Computed values

Within vdW-DF-cx, ordered TiW0.5Mo0.5SSe3 in Pmm2 (remark: doubtful: it includes the strain energy of another functional's geometry) is found to have an energy relative to the composition-weighted average of W3MoS2Se6 and Ti3MoS2Se6 in their Pmm2 forms of 38.18 meV atom⁻¹.
Mo4InB2P in P-6m2 was studied in r2SCAN+D3(BJ)+SOC, where its calculated band gap equals 0.00 eV.
Within RPA@r2SCAN, Ti2PdB2 in Cmmm is found to have an E_f of -0.83 eV per atom.
HgSnBiAs in I2_12_12_1 was studied in DFT (PBEsol), where its V/N equals 32.5 Å^3/atom.
Pt2Zn2Sn in P-3m1 was studied in DFT (PBEsol), where its density of states within about 0.2 eV of the Fermi energy equals 0.380 states/eV per atom, its direction-averaged Drude plasma frequency equals 6.643 eV, its intraband plasma frequency ωp (E ∥ ab) equals 7.139 eV, its unscreened plasma frequency along c equals 5.518 eV, its bulk resistivity × MFP, directional mean equals 10.20 10⁻¹⁶ Ω m² and its resistivity–mean free path product in the basal plane equals 9.129 10⁻¹⁶ Ω m².
Within DFT (PBEsol), Ga5P4Sb in I-4m2 is found to have a lowest optical phonon frequency at Γ (imaginary shown as negative) of 51.16 1/cm.
VCuGa2 in P4/mmm was studied in hybrid DFT (HSE06), where its θD from elastic constants equals 448.6 K.
Within HLE17, GeNb3C3Sn in Pmm2 is found to have a density of states within about 0.2 eV of the Fermi energy of 0.531 states/eV per atom.
Within r2SCAN+SOC, Ti2Ta2N3 in I4/mmm is found to have a V/N of 11.2 Å^3/atom.
Within AM05+U, Cu2CrAlO4 in C2/m is found to have a net spin moment of 0.00 μB/atom.
Within PBEsol+DMFT, palladium diselenide in P2_1/c (P = 1 GPa) is found to have a maximum PM-phase persistent d-shell moment of 0.050 μ_B, a maximum instantaneous local moment of a d shell of 0.860 μ_B and a m*/m_band of 1.058.
Lu2TeH4 in R-3m was studied in MACE-MPA-0 (machine-learned potential), where its shear modulus (VRH average) equals 55.23 GPa, its isotropic Young's modulus in the Voigt–Reuss–Hill (VRH) scheme equals 134.3 GPa, its C11 equals 149.5 GPa, its C12 equals 32.33 GPa, its C13 equals 40.44 GPa and its C33 equals 190.9 GPa.
Within hybrid DFT (HSE06), Ca2RhZn3 in R-3m is found to have a density of states within about 0.2 eV of the Fermi energy of 0.519 states/eV per atom, a shear modulus (VRH average) of 28.17 GPa, an isotropic Young's modulus in the Voigt–Reuss–Hill (VRH) scheme of 74.01 GPa, a C11 of 101.3 GPa, a C12 of 47.16 GPa and a C13 of 45.38 GPa.
ordered Ba0.5Ca0.5 in Pmmn was studied in DFT (r2SCAN), where its V/N equals 52.6 Å^3/atom.
CdPbF6 in R-3 ((0001) in-plane biaxial strain of +1.5%) was studied in DFT (r2SCAN), where its out-of-plane strain normal to (0001) equals -1.148 %.
Within DFT (r2SCAN), Ag2Zn in I4/mmm ((100) in-plane biaxial strain of +1.2%) is found to have an out-of-plane strain normal to (100) of -1.729 %.